Simulation summary

Q: What does r²SCAN give for an In atom (neighbours O at 2.07, 2.14, 2.17 and 2.17 Å; nearest metal In at 3.02 Å; 2.03 Å from the defect) with the most spin in its sphere at an O vacancy (charge +1; the missing O was bonded to 3 In; nearest metals In at 2.0 Å, In at 2.2 Å, In at 2.3 Å, Ga at 3.3 Å and Ga at 3.7 Å) in amorphous InGaZnO4 of low density (4.75 g/cm³) (remark: not checked against measurements; a learned potential made the glass; this method's Ga and In couplings were 30 to 70% too small in two measured radicals; the isotropic part lacks core polarization; this form is never the stable one in HSE06)?
A: The isotropic hyperfine constant A_iso of ¹¹⁵In is 2700 MHz, the smallest-magnitude principal value of the ¹¹⁵In hyperfine tensor is 2646 MHz, the principal hyperfine parameter A_ii of ¹¹⁵In (second largest in magnitude) is 2649 MHz and the principal hyperfine parameter A_ii of ¹¹⁵In (largest in magnitude) is 2804 MHz.

Task: estimate the transition-state theory on rev-vdW-DF2//r2SCAN+rVV10 result for the reaction CF3C2H4SH → C3H4F3S* + H* (by S-H scission, opening one of the surface's Si-O bonds) on SiOCH, modeled as methylated amorphous SiO₂ with 2.8 Si-CH₃ and 1.4 OH per nm² (in-plane cell area 1.45 nm², pressure of the gas 10 Pa) (remark: this method missed its lab check on sticking probabilities; one patch of a glass that a learned potential made; the product can fall back, so it assumes a further step that takes 1 s; the slab may have a lower form; with estimated vibrations).
Answer: log10 of the net rate per site in s⁻¹ at 150 °C, for this reaction in the absence of competing ones -19.8, log10 of the net rate per site in s⁻¹ at 250 °C, for this reaction in the absence of competing ones -18.8, log10 of the net rate per site in s⁻¹ at 350 °C, for this reaction in the absence of competing ones -18.1 and log10 of the net rate per site in s⁻¹ at 450 °C, for this reaction in the absence of competing ones -17.6

Task: estimate the RPBE-D3//r2SCAN+rVV10 result for NH2 adsorbed on Si(100)-(2×1), with one OH and one H on each dimer, and every OH on the same side of the row (coverage 0.85 per nm², intact) (remark: not checked against measurements; a self-trapped state could be lower; the gap nearly closes, so it's sensitive to the cell and method; at best metastable, as a reacted form is lower in r2SCAN+rVV10; a bond of the surface opens).
Answer: adsorption energy E_ads (negative = exothermic) -1.78 eV

Task: estimate the r2SCAN+rVV10 result for the (1̄11) surface of monoclinic HfO₂, bare at first, after ligand exchange of 3.1 O per nm² at a ratio of 2 F per O (lateral cell area of 1.31 nm²).
Answer: highest occupied energy level of the slab with respect to vacuum -7.39 eV and E_CBM − E_vac of the slab -2.94 eV

Q: What does RPBE//rev-vdW-DF2 give for the reaction MoCp(CO)3* → Mo(CO)3* + (Cp)* on Mo(110) (remark: DFT didn't follow the whole path)?
A: The reaction barrier measured from the adsorbed reactant is 2.91 eV.

Task: estimate the r²SCAN result for v_Ru-mediated Ag_Ru diffusion in hexagonal close-packed Ru (path: the lowest for long-range travel) (remark: a rival form or path lies close; the same calculation in PBEsol missed its lab check).
Answer: minimum eigenvalue of ΔP_ij = P_ij(saddle) − ⟨P_ij(ground state)⟩, averaged over orientations, P being the elastic dipole tensor (positive for expansion) -0.1 eV, intermediate principal component of the activation elastic dipole, saddle point minus orientation-averaged ground state (positive if it expands the crystal) 2.6 eV and largest principal value of the saddle-point elastic dipole tensor relative to the orientationally averaged ground-state dipole tensor (positive for lattice expansion) 14.4 eV